formula  space group  functional  mean interband ε2 from 800 to 2500 nm
HfTaAl2  P4/mmm, tetragonal  r2SCAN  30
HfRh2Pd  P4/mmm, tetragonal  r2SCAN  34
Y4Ni3C5  C2/m, monoclinic  r2SCAN  28
TaVGeC  P-6m2, hexagonal  r2SCAN  44
PrRu2P2  I4/mmm  r2SCAN  16
YCu2Si2  P4/nmm  r2SCAN  26
Ta6CoGa2  P-62m, hexagonal  r2SCAN  39
LaYAsSe  R3m, rhombohedral  r2SCAN+rVV10  1.4